Compound & Symmetry & Theory & Remark & Result \\
\hline
SrCa2SiCl2 & Immm & r2SCAN+rVV10 & - & formation energy -1.64 eV atom⁻¹ \\
TiPtCoAl & F-43m & WC & not the ground state & total magnetic moment per atom 0.40 μ_B/atom \\